Simulation summary

Q: What does r²SCAN+rVV10 give for a Cl atom (bonded to 3 Au of the surface) of the adsorbed product of the step MoO2Cl2 → MoO2Cl* + Cl* on pristine gold (111) substrate (coverage 0.86 per nm²) (remark: the real surface's full reconstruction is left out; the product may have lower forms)?
A: The adsorbate–substrate bond distance d(Cl–Au) is 2.62 Å and the height relative to the topmost heavy atom of the surface before adsorption is 1.8 Å.